{"compound": "reduced-density amorphous InGaZnO4 (ρ = 4.75 g cm⁻³)", "system": "Zn atom (bonded to 4 O; 3.18 Å from the defect) at interstitial H (charge -1; as a hydroxyl; nearest metals Ga at 2.5 Å, Zn at 2.5 Å, Ga at 2.9 Å, Zn at 2.9 Å and Zn at 3.2 Å)", "method": "r²SCAN", "remark": "such values missed their lab check; a learned potential made the glass; metals trap two of the electrons, and in HSE06 such forms are almost never as stable as charge +1; includes a lasting rearrangement of the glass", "C_Q(⁶⁷Zn) [MHz]": 36.3, "asymmetry ηQ of the quadrupole coupling tensor": 0.84}
{"compound": "bare W(110)", "system": "reaction Ta(NMe2)5 → Ta(NMe2)4* + NMe2* (Ta(NMe2)5 = pentakis(dimethylamido)tantalum) at a full inhibitor layer of butanethiol (bound by BuSH → C4H9* + S* + ½ H2; 2.7 per nm²), 1.48 nm² cell", "method": "r²SCAN+rVV10", "remark": "an unconfirmed saddle; the inhibitors move aside, over an unknown barrier", "net Bader charge of the reacting W atom at the TS [e]": 0.38, "net Bader charge of the reacting Ta atom at the TS [e]": 2.54, "net Bader charge of the reacting N atom at the TS [e]": -1.15}
{"compound": "Co(CH3C(O)CHC(CH2)O)(acac) adsorbed on Co/Si-terminated CoSi(100)", "system": "acac: acetylacetonate", "method": "rev-vdW-DF2", "shortest cobalt-cobalt bond from adsorbate to surface [Å]": 2.69, "shortest adsorbate-to-substrate Co–Si bond distance [Å]": 2.81, "shortest adsorbate-to-substrate C–Si bond distance [Å]": 1.99, "shortest adsorbate-to-substrate O–Co bond distance [Å]": 2.01, "shortest adsorbate-to-substrate C–Co bond distance [Å]": 2.06, "shortest adsorbate-to-substrate O–Si bond distance [Å]": 1.80}
{"compound": "Si(OEt)4 adsorbed on bare Si(100), with buckled dimers (p(2×2))", "system": "undissociated, 0.85 molecules/nm²", "method": "ωB97M-V//r²SCAN+rVV10", "remark": "the same calculation in r2SCAN+rVV10 missed its lab check; at best metastable, as a reacted form is lower in r2SCAN+rVV10", "adsorption energy E_ads (negative = exothermic) [eV]": -1.92}
{"compound": "monoclinic HfO2", "space_group": "P21/c", "system": "As on Hf's site, net spin 1 μB at charge 0 and 0 μB at charge -1", "method": "HISS", "remark": "one charge is never the lowest (negative U); such values missed their lab check", "free-to-bound emission linewidth at 0 K (electron capture in charge state 0) [eV]": 0.65}
{"compound": "gaseous PtO(OH)⁺", "system": "singlet, cation of: hydroxooxoplatinum", "method": "ωB97X-D3(BJ)", "stockholder (Hirshfeld) charge on Pt [e]": 0.83, "Hirshfeld net atomic charge of the lone O substituent at the central Pt [e]": 0.01, "Hirshfeld (stockholder) charge of coordinated OH [e]": 0.16}
{"compound": "Br⁻ formation via the gas-phase ion-pair process YBr + e → Br⁻ + Y⁺ + e", "method": "CCSD(T)//ωB97X-D3(BJ)", "remark": "not checked against measurements; a ground state's spin is unsure", "thermochemical onset at 0 K [eV]": 7.43}
{"compound": "clean ruthenium (0001) surface", "system": "reaction Hf(NEtMe)4 → C12H31HfN4* + H* (by C-H scission; Hf(NEtMe)4 = tetrakis(ethylmethylamido)hafnium) at a full inhibitor layer of ethanol (bound by EtOH → C2H5O* + ½ H2; 5.7 per nm²), less one molecule per cell,, 1.57 nm² supercell", "method": "r²SCAN+rVV10", "remark": "not checked against measurements", "transition-state energy relative to the separated reactants [eV]": 0.17, "ETS − EIS, with the adsorbed state as initial state (IS) [eV]": 0.96, "change in transition-state energy due to the inhibitor (inhibited − uninhibited, most favorable site on each) [eV]": 3.63, "final-state energy with products adsorbed, relative to reactants at infinite separation [eV]": -0.70}
{"compound": "pristine rutile TiO2(110) after substitution of 2 Cl for each of 7.8 O/nm²", "system": "reaction O(surface) + 2 HCl(g) → 2 Cl(surface) + H2O(g), 1.15 nm² surface cell", "method": "HSE06//r²SCAN+rVV10", "remark": "not checked against measurements; a rebuilt layer, which a real surface needn't reach; sensitive to the slab's thickness", "average ΔE of reaction over the coverage range from zero to the present coverage [eV]": 0.02, "mean ΔE_rxn from 5.2 nm⁻² up to this coverage [eV]": 0.78}
{"compound": "MoCl5* + AlH3* → AlH3Cl* + MoCl4* on Mo(110)", "method": "RPBE//rev-vdW-DF2", "remark": "only an estimate, as no saddle converged", "activation energy Ea (reference: reactants adsorbed separately) [eV]": 0.58}
{"compound": "reaction 4 Mo(s) + N2H4(g) → 2 Mo2N(s) + 2 H2(g)", "method": "rev-vdW-DF2", "remark": "not checked against measurements", "reaction energy without zero-point or thermal corrections [eV]": -2.49, "reaction free energy at 200 °C with each gas at 1 bar [eV]": -3.43, "reaction free energy at 300 °C with each gas at 1 bar [eV]": -3.52, "reaction free energy at 400 °C with each gas at 1 bar [eV]": -3.62}
{"compound": "amorphous indium gallium zinc oxide with an atomic ratio of In:Ga:Zn = 2:1:1", "system": "O atom (bonded to 2 In and 1 Ga; 4.00 Å from the defect) at interstitial H (charge -1; as H on metal; nearest metals In at 1.9 Å, In at 1.9 Å, In at 2.9 Å, Zn at 3.3 Å and Ga at 3.4 Å)", "method": "r²SCAN", "remark": "not checked against measurements; a learned potential made the glass; usually not the lowest form at this charge; without the cell's charged background, about 0.2 eV higher per unit of positive charge; with the core hole its sign may differ", "initial-state contribution to the O 1s binding energy shift from the average over O atoms in the defect-free film [eV]": 0.09, "initial-state oxygen 1s core-electron binding energy minus that of the same atom without the defect [eV]": -0.12}